DFT results

Formula  Space group  Case  Functional  Remark  Result
zinc-blende GaP  F-43m  interstitial H, net spin 0 μB at charge +1 and 1 μB at charge 0, in a metastable form at charge 0  HISS  one charge is never the lowest (negative U); such values missed their lab check  Franck–Condon relaxation energy in charge state +1 after a vertical transition from charge state 0 0.44 eV; S (q = +1, from the q = 0 geometry) 15; effective phonon energy ħΩ in charge state +1, along the +1/0 configuration coordinate 28 meV; Franck–Condon relaxation energy in charge state 0 after a vertical transition from charge state +1 0.20 eV; S (q = 0, from the q = +1 geometry) 9.1; effective phonon energy ħΩ in charge state 0, along the +1/0 configuration coordinate 21 meV
combined attack of H₃PO₄(aq) and H₃O⁺(aq) that cleaves the Si–N bond in silicon nitride modeled as the cluster Si(NHSiH₃)₂(NH₂)-NH₂  -  3 additional explicit water molecules, 1 M preassociated etchant, associative pathway  ωB97M-V/SMD//B3LYP-D4  this method missed its lab check; ωB97M-V's Si-N barriers are far below those from measured etch rates  gas-phase electronic energy term in the Gibbs free energy barrier ΔG‡ at 25 °C -41.2 kJ/mol; contribution of implicit solvation to the free energy of activation at 25 °C 79.3 kJ/mol; ΔZPE term of the free-energy barrier ΔG‡ at 25 °C -10.8 kJ/mol; thermal contribution to the activation enthalpy (excluding zero-point energy) at 25 °C 1.9 kJ/mol; entropy term (-TΔS) of the free energy barrier at 25 °C -4.5 kJ/mol
8-formula-unit perovskite CaTiO₃ cell containing 2 Bi in place of Ca and 1 vacant Ca site  -  lowest-energy ordering sampled, stress-free Pm structure, pseudocubic axes labeled so that a ≤ b ≤ c  DFT-LDA  not checked against measurements; the perovskite cell's tilts and polarity may come from its cation order; includes local shifts around the defects  average Ti polar off-centering along a 0.000 Å; mean Ti polar displacement along the b axis 0.008 Å; site-averaged Ti polar displacement δ_c 0.062 Å
tantalum nitride (Ta₂N)  #162  vacancy-assisted Cd migration, occupying the Ta lattice site, associated with a missing Ta atom  RPBE on r2SCAN geometries  not checked against measurements  binding energy of the solute–vacancy pair (positive values mean binding) 0.44 eV
reaction Al(Me-amd)I2* → Al(Me-amd)I* + I* on Al-terminated NiAl(100)  -  Me-amd: N,N'-dimethylacetamidinate  rev-vdW-DF2  this method missed its lab check; close to its periodic image, so may depend on the cell's size; no saddle was found on the path  maximum energy along the proposed reaction path, relative to the gas-phase reactant -3.50 eV
SrF2(111)  -  reaction Sr* + F* + Hdmae(g) → Sr(dmae)* + HF(g) (dmae = 2-dimethylaminoethoxide) at a top Sr atom (originally bonded to 7 F), 1.29 nm² cell  HSE06-D3(BJ)//r2SCAN+rVV10  not checked against measurements  reaction energy of the ligand's uptake 0.21 eV
added Ir atom in a-Y₂O₃  -  q = +3 e, Fermi level in mid-gap, arithmetic mean over the global-minimum sites of the cells  r2SCAN meta-GGA  not checked against measurements; a learned potential made the glass; the glass settled further in some cells  E_sol (ref. bulk Ir) 3.06 eV; solution energy referenced to the isolated Ir atom -4.05 eV
SiH₂I₂* on bixbyite In₂O₃(111) fluorinated with 3.4 bridging F per nm²  -  molecularly adsorbed at 0.56 per nm²  HSE06-D3//r2SCAN+rVV10  not checked against measurements; partly dissociated, with a bond stretched by over 18%; at best metastable, as a reacted form is lower in r2SCAN+rVV10; a bond of the surface opens  energy of adsorption, negative when adsorption is favorable -2.16 eV
zircon-type HfSiO₄  -  substitutional Au on the Hf site  r2SCAN with HSE06 band edges  spin-orbit coupling matters here, and is left out; less sure for a partly filled d or f shell; the host's gap may be too narrow  charge-state transition level (−2/−3) referenced to the VBM 4.91 eV; charge-state transition level (−2/−3) under the CBM 2.33 eV
TiSi2  Cmcm  Sc migration by the vacancy mechanism, on Ti's site, paired with a vacancy of Ti, axes a < c < b  optB86b-vdW on r2SCAN geometries  not checked against measurements; an upper bound; activation energies built on it missed their lab check  migration energy along [001] 4.96 eV; upper bound on the migration barrier within the (010) plane 5.43 eV; E_m (3D), upper bound 6.45 eV; energy of the highest solute–vacancy exchange transition state above the lowest-energy solute–vacancy pair 4.43 eV
a bilayer of GaSe-type Ga2SSe (Se-Ga-Ga-S from the bottom) on SnS2 in AbC AccA stacking  -  sites lettered from the bottom, anions in capitals, strained to a common lattice  HSE06-D3(BJ) on r2SCAN+rVV10 geometries  not checked against measurements  Δφ (electrostatic potential in vacuum, above minus below) -165.8 mV
indium at the [11̄0] tilt Σ11 (332) symmetric coincidence-site-lattice grain boundary in FCC Cu  -  area per solute atom of 1.20 nm²  DFT (PBEsol)  only its sign in r2SCAN was checked against measurements  ΔW_sep per solute atom (Rice-Wang), solute at the most stable site of either fracture surface, negative for embrittlement -0.61 eV